Relaxed structures from a DFT study of H2O2 adsorbed on fluorinated bixbyite In2O3(111), with 3.4 bridging F per nm²

They can include metastable forms and reference structures, such as a clean host or a free molecule. Learned potentials proposed many of the starting structures, and made any amorphous part.

A slab (F12H2In48O68), relaxed in r2SCAN+rVV10 with the first 43 atoms held:
130
Lattice="14.3236 0 0 -7.1618 12.4046 0 0 0 26" pbc="T T F"
F 4.151 0.143 5.001
F 12.12 3.526 5
F 5.206 8.733 5
F -0.077 6.39 5.285
F 1.662 9.144 5.285
F -1.592 9.274 5.285
O 3.451 6.006 5.653
O -3.689 6.41 5.653
O 0.231 12.391 5.653
O 8.844 3.03 5.839
O 5.36 3.228 5.839
O 7.274 6.145 5.839
O 10.521 0.148 5.889
O 2.026 3.216 5.889
O 8.93 9.039 5.889
In -1.907 5.341 6.19
In 3.485 8.084 6.189
In -1.586 11.382 6.19
In 3.672 1.929 6.34
In 7.034 1.99 6.258
In 10.812 2.217 6.339
In 9.079 5.097 6.258
In 5.365 5.315 6.258
In 6.994 8.256 6.339
In -0.003 8.269 6.433
In 1.715 5.209 6.535
In -3.512 8.311 6.535
In 1.789 11.287 6.535
In 0.351 2.24 6.654
In -5.401 10.977 6.654
In 5.042 11.591 6.654
O 1.878 0.639 6.799
O 12.827 1.309 6.797
O 6.772 10.455 6.797
O -0.246 4.362 7.107
O 3.502 10.012 7.106
O -3.265 10.432 7.107
O 5.278 0.785 7.202
O 11.001 4.179 7.202
O 5.2 7.438 7.201
O -1.668 7.31 7.318
O 1.661 7.307 7.317
O -0.001 10.191 7.318
O 7.281 2.26 8.338
O 5.413 4.943 8.343
O 8.713 5.204 8.323
O 10.532 1.843 8.527
O 7.458 8.22 8.522
O 3.47 2.356 8.567
O 1.945 4.878 8.727
O -3.899 8.284 8.706
O 1.958 11.65 8.703
O 0.292 2.016 8.827
O -5.556 11.13 8.827
O 5.261 11.649 8.82
In 2.058 0.858 9.136
In 12.527 1.349 9.128
In 6.88 10.182 9.131
In 5.4 1.303 9.212
In 10.473 4.049 9.202
In 5.576 7.067 9.199
In -0.005 4.14 9.3
In -3.573 10.323 9.308
In 3.571 10.341 9.301
In 7.132 4.147 9.369
In 8.736 1.209 9.459
In 1.789 6.918 9.497
In 8.909 6.982 9.453
In -2.045 7.384 9.476
In 0.269 10.491 9.47
In 3.801 4.227 9.565
O -0.286 6.241 9.81
O 1.895 9.023 9.78
O -1.6 9.52 9.794
O -1.942 3.39 9.897
O 5.185 9.044 9.914
O -3.266 12.364 9.926
O 6.858 0.053 10.123
O 10.85 5.927 10.117
O 3.789 6.424 10.146
O 5.538 3.067 10.405
O 8.859 3.335 10.377
O 7.023 6.054 10.358
O 1.648 0.932 11.282
O 12.626 0.94 11.259
O 7.181 10.478 11.268
O 9.099 0.863 11.461
O 0.249 3.883 11.465
O 9.061 7.48 11.457
O -3.874 10.201 11.512
O 3.619 10.696 11.471
O 3.262 4.175 11.648
O 1.533 6.97 11.835
O -1.838 7.603 11.847
O 0.38 10.216 11.811
In -1.733 3.038 12.041
In -0.304 5.997 12.016
In 2.116 9.104 11.965
In -1.75 9.667 11.98
In 5.393 9.447 12.076
In -3.65 12.319 12.09
In 7.132 12.384 12.136
In 7.32 0.01 12.32
In 3.67 6.182 12.345
In -3.646 6.337 12.312
In 10.819 0.185 12.418
In 1.849 2.818 12.386
In 7.354 6.297 12.441
In 8.761 9.294 12.444
In 8.951 2.958 12.457
In 5.239 3.177 12.497
O -2.024 5.019 12.743
O 3.832 8.242 12.742
O 5.583 5.234 12.81
O -1.772 11.602 12.759
O 7.045 2.113 12.883
O 9.01 5.048 12.874
O 3.669 1.819 12.966
O 10.885 2.247 12.997
O 6.945 8.316 12.985
F -0.052 1.828 13.292
F -5.561 11.409 13.306
F 5.493 11.484 13.302
F -4.115 8.14 13.637
F 1.948 11.904 13.624
O 0.365 4.946 14.153
O 1.483 4.022 14.282
F 3.102 5.705 14.316
H 2.28 4.783 14.377
H -0.376 4.425 14.499

A slab (F12H2In48O68), relaxed in r2SCAN+rVV10 with the first 43 atoms held:
130
Lattice="14.3236 0 0 -7.1618 12.4046 0 0 0 26" pbc="T T F"
F 4.151 0.143 5.001
F 12.12 3.526 5
F 5.206 8.733 5
F -0.077 6.39 5.285
F 1.662 9.144 5.285
F -1.592 9.274 5.285
O 3.451 6.006 5.653
O -3.689 6.41 5.653
O 0.231 12.391 5.653
O 8.844 3.03 5.839
O 5.36 3.228 5.839
O 7.274 6.145 5.839
O 10.521 0.148 5.889
O 2.026 3.216 5.889
O 8.93 9.039 5.889
In -1.907 5.341 6.19
In 3.485 8.084 6.189
In -1.586 11.382 6.19
In 3.672 1.929 6.34
In 7.034 1.99 6.258
In 10.812 2.217 6.339
In 9.079 5.097 6.258
In 5.365 5.315 6.258
In 6.994 8.256 6.339
In -0.003 8.269 6.433
In 1.715 5.209 6.535
In -3.512 8.311 6.535
In 1.789 11.287 6.535
In 0.351 2.24 6.654
In -5.401 10.977 6.654
In 5.042 11.591 6.654
O 1.878 0.639 6.799
O 12.827 1.309 6.797
O 6.772 10.455 6.797
O -0.246 4.362 7.107
O 3.502 10.012 7.106
O -3.265 10.432 7.107
O 5.278 0.785 7.202
O 11.001 4.179 7.202
O 5.2 7.438 7.201
O -1.668 7.31 7.318
O 1.661 7.307 7.317
O -0.001 10.191 7.318
O 7.312 2.253 8.326
O 5.474 4.965 8.338
O 8.736 5.24 8.345
O 10.544 1.838 8.525
O 3.488 2.358 8.528
O 7.461 8.215 8.566
O 1.942 4.881 8.705
O -3.916 8.277 8.726
O 1.962 11.636 8.704
O 0.292 2.022 8.82
O -5.567 11.143 8.824
O 5.253 11.648 8.826
In 2.065 0.878 9.14
In 12.536 1.352 9.13
In 6.876 10.19 9.143
In 5.42 1.298 9.208
In 10.49 4.037 9.199
In 5.586 7.072 9.212
In 0.003 4.138 9.303
In -3.581 10.34 9.302
In 3.565 10.333 9.305
In 7.18 4.148 9.369
In 8.747 1.192 9.453
In 3.837 4.229 9.461
In 1.788 6.921 9.471
In -2.065 7.394 9.478
In 0.259 10.477 9.474
In 8.913 7 9.562
O -0.305 6.252 9.79
O 1.886 9.022 9.787
O -1.612 9.512 9.8
O -1.928 3.39 9.916
O 5.175 9.046 9.92
O -3.263 12.388 9.918
O 6.868 0.036 10.114
O 10.836 5.914 10.14
O 3.778 6.43 10.123
O 5.617 3.057 10.376
O 8.89 3.311 10.376
O 7.046 6.064 10.409
O 12.633 0.942 11.264
O 1.652 1.001 11.262
O 7.148 10.499 11.284
O -3.923 10.226 11.45
O 9.105 0.812 11.455
O 0.286 3.921 11.472
O 3.356 4.087 11.463
O 3.605 10.654 11.505
O 9.125 7.461 11.654
O 1.494 6.963 11.806
O 0.346 10.187 11.825
O -1.899 7.598 11.888
In -0.328 6.009 11.973
In 2.087 9.081 11.976
In -1.821 9.671 11.987
In -0.013 0.028 12.129
In -1.681 3.003 12.079
In 5.33 9.406 12.084
In -3.689 12.347 12.092
In 3.51 6.052 12.321
In 10.698 6.165 12.311
In 0.14 12.375 12.314
In 10.826 0.161 12.444
In 1.908 2.929 12.417
In 8.936 2.86 12.442
In 8.687 9.38 12.439
In 5.24 3.158 12.456
In 7.279 6.29 12.5
O -1.952 4.966 12.734
O -1.808 11.608 12.734
O 3.769 8.13 12.752
O 7.024 2.063 12.872
O 8.913 4.936 12.887
O 5.473 5.232 12.882
O 3.661 1.842 12.992
O 10.887 2.226 12.99
O 6.884 8.314 12.954
F 0.012 1.91 13.292
F 5.484 11.513 13.301
F -5.576 11.552 13.276
F 2.157 4.764 13.614
F 1.937 11.887 13.628
F -4.299 9.17 14.006
H 9.139 5.554 14.443
H -4.007 7.817 14.405
O -3.784 6.824 14.464
O 9.322 6.302 15.075

A slab (F12H2In48O68), relaxed in r2SCAN+rVV10 with the first 43 atoms held:
130
Lattice="14.3236 0 0 -7.1618 12.4046 0 0 0 26" pbc="T T F"
F 4.151 0.143 5.001
F 12.12 3.526 5
F 5.206 8.733 5
F -0.077 6.39 5.285
F 1.662 9.144 5.285
F -1.592 9.274 5.285
O 3.451 6.006 5.653
O -3.689 6.41 5.653
O 0.231 12.391 5.653
O 8.844 3.03 5.839
O 5.36 3.228 5.839
O 7.274 6.145 5.839
O 10.521 0.148 5.889
O 2.026 3.216 5.889
O 8.93 9.039 5.889
In -1.907 5.341 6.19
In 3.485 8.084 6.189
In -1.586 11.382 6.19
In 3.672 1.929 6.34
In 7.034 1.99 6.258
In 10.812 2.217 6.339
In 9.079 5.097 6.258
In 5.365 5.315 6.258
In 6.994 8.256 6.339
In -0.003 8.269 6.433
In 1.715 5.209 6.535
In -3.512 8.311 6.535
In 1.789 11.287 6.535
In 0.351 2.24 6.654
In -5.401 10.977 6.654
In 5.042 11.591 6.654
O 1.878 0.639 6.799
O 12.827 1.309 6.797
O 6.772 10.455 6.797
O -0.246 4.362 7.107
O 3.502 10.012 7.106
O -3.265 10.432 7.107
O 5.278 0.785 7.202
O 11.001 4.179 7.202
O 5.2 7.438 7.201
O -1.668 7.31 7.318
O 1.661 7.307 7.317
O -0.001 10.191 7.318
O 7.312 2.251 8.327
O 5.474 4.965 8.338
O 8.728 5.238 8.338
O 10.539 1.841 8.53
O 3.49 2.345 8.534
O 7.461 8.218 8.573
O 1.956 4.871 8.697
O -3.916 8.282 8.728
O 1.954 11.645 8.706
O 0.289 2.017 8.821
O -5.566 11.136 8.834
O 5.247 11.655 8.826
In 2.063 0.873 9.146
In 12.53 1.358 9.135
In 6.866 10.194 9.136
In 5.415 1.291 9.211
In 10.483 4.036 9.197
In 5.592 7.072 9.213
In 0.01 4.131 9.296
In -3.586 10.332 9.326
In 3.552 10.339 9.302
In 7.18 4.146 9.364
In 8.745 1.2 9.468
In 3.841 4.223 9.461
In 1.796 6.917 9.463
In -2.054 7.395 9.47
In 0.25 10.488 9.475
In 8.919 6.998 9.562
O -0.282 6.232 9.749
O 1.874 9.025 9.785
O -1.62 9.549 9.795
O -1.929 3.398 9.92
O 5.161 9.051 9.906
O -3.269 12.375 9.938
O 6.867 0.048 10.129
O 10.82 5.909 10.122
O 3.785 6.432 10.126
O 5.615 3.054 10.376
O 8.884 3.32 10.386
O 7.06 6.062 10.403
O 1.651 1.01 11.266
O 12.62 0.959 11.27
O 7.115 10.527 11.28
O 9.1 0.834 11.472
O 0.279 3.92 11.474
O 3.352 4.088 11.463
O -3.919 10.204 11.535
O 3.587 10.663 11.504
O 9.154 7.502 11.661
O -1.864 7.564 11.699
O 1.496 6.955 11.793
O 0.342 10.191 11.838
In -0.326 6.006 11.936
In 2.07 9.075 11.972
In -1.794 9.643 12.007
In -0.025 0.053 12.135
In -1.692 3.025 12.084
In 5.29 9.406 12.066
In -3.681 12.347 12.106
In 3.513 6.054 12.32
In 10.724 6.2 12.289
In 0.139 12.397 12.324
In 10.817 0.176 12.45
In 1.908 2.931 12.418
In 8.611 9.4 12.411
In 8.946 2.922 12.464
In 5.239 3.161 12.457
In 7.296 6.268 12.492
O -1.951 4.994 12.761
O 3.742 8.133 12.766
O -1.798 11.608 12.762
O 7.038 2.099 12.886
O 8.975 5.017 12.892
O 5.475 5.23 12.88
O 6.827 8.28 12.875
O 3.663 1.845 13.001
O 10.886 2.246 13.002
F 0.008 1.925 13.303
F 5.468 11.537 13.307
F -5.582 11.583 13.273
F 2.169 4.759 13.622
F 1.929 11.903 13.644
O -2.21 8.575 14.173
O -3.226 7.531 14.271
H -4.084 8.143 14.341
F -5.009 9.093 14.34
H -2.397 9.101 14.968
